Simulation summary

melt-quenched amorphous Zr0.54Hf0.38Lu0.08O1.96 | r2SCAN+rVV10 (remark: a learned potential made the glass) | density: 7.360 g/cm3 | Young's modulus of elasticity: 148 GPa | average cation coordination: 6.50 | mean nearest-neighbour bond distance: 2.134 Å | ΔEf: -3.70 eV/atom
melt-quenched amorphous In0.5Zn0.32Sn0.11Ge0.07O1.43 | r2SCAN with HSE06's shift (remark: a learned potential made the glass) | n (λ = 633 nm): 2.079
melt-quenched amorphous Ge0.14As0.11Sb0.05Se0.7 | r2SCAN with HSE06's shift (remark: a learned potential made the glass; this method failed a lab check: Tauc gap, between like materials) | theoretical Tauc band gap: 1.64 eV
melt-quenched amorphous As0.22Te0.17Se0.61 | r2SCAN with HSE06's shift (remark: a learned potential made the glass; this method failed a lab check: Tauc gap, between like materials) | theoretical Tauc band gap: 1.07 eV
amorphous Zn71Ga29 oxide | r2SCAN+rVV10 (remark: a learned potential made the glass) | density: 5.377 g/cm3 | Young's modulus of elasticity: 89.8 GPa | average cation coordination: 4.18 | mean nearest-neighbour bond distance: 1.952 Å | ΔEf: -1.69 eV/atom
melt-quenched amorphous C-H-Si (37 at.% H and 17 at.% Si, balance C, 2.410 g/cm3) | r2SCAN+rVV10 (remark: a learned potential made the glass) | Young's modulus of elasticity: 193 GPa | mean nearest-neighbour bond distance: 1.754 Å | ΔEf: 0.196 eV/atom | pressure: 12 GPa
melt-quenched amorphous In0.48Ga0.39Sn0.13O1.56 | r2SCAN with HSE06's shift (remark: a learned potential made the glass) | n (λ = 633 nm): 2.044
amorphous Sn66Al34 oxide | r2SCAN+rVV10 (remark: a learned potential made the glass) | density: 5.663 g/cm3 | Young's modulus of elasticity: 139 GPa | average cation coordination: 5.55 | mean nearest-neighbour bond distance: 1.997 Å | ΔEf: -2.18 eV/atom
amorphous Ge23Sb23Ga13Se41 | r2SCAN with HSE06's shift (remark: a learned potential made the glass; this method failed a lab check: Tauc gap, between like materials) | theoretical Tauc band gap: 0.748 eV
melt-quenched amorphous AlBaHfLaOxNy (Al:Ba:Hf:La = 50:24:18:8, O:N = 78:22) | r2SCAN with HSE06's shift (remark: a learned potential made the glass) | theoretical Tauc band gap: 4.03 eV | n (λ = 633 nm): 1.923
melt-quenched amorphous Hf0.77Al0.15Zr0.08O1.925 | r2SCAN+rVV10 (remark: a learned potential made the glass) | density: 8.510 g/cm3 | Young's modulus of elasticity: 143 GPa | average cation coordination: 6.19 | mean nearest-neighbour bond distance: 2.070 Å | ΔEf: -3.65 eV/atom
melt-quenched amorphous Ga0.92In0.08Ox | r2SCAN+rVV10 (remark: a learned potential made the glass) | density: 5.466 g/cm3 | Young's modulus of elasticity: 123 GPa | average cation coordination: 4.77 | mean nearest-neighbour bond distance: 1.919 Å | ΔEf: -1.99 eV/atom
amorphous Ge32S25Se43 | r2SCAN with HSE06's shift (remark: a learned potential made the glass) | n (λ = 1550 nm): 2.274
melt-quenched amorphous Ta0.51Al0.49O2.01 | r2SCAN+rVV10 (remark: a learned potential made the glass) | density: 5.857 g/cm3 | Young's modulus of elasticity: 98.7 GPa | average cation coordination: 5.03 | mean nearest-neighbour bond distance: 1.887 Å | ΔEf: -3.08 eV/atom
melt-quenched amorphous Zr0.76Si0.24O2 | r2SCAN+rVV10 (remark: a learned potential made the glass) | density: 4.631 g/cm3 | Young's modulus of elasticity: 115 GPa | average cation coordination: 5.73 | mean nearest-neighbour bond distance: 2.039 Å | ΔEf: -3.47 eV/atom
amorphous Al61Si34Ti5 oxide | a learned potential | density: 2.663 g/cm3 | atomic density: 77.85 atoms/nm³ | mean coordination of the cations: 4.277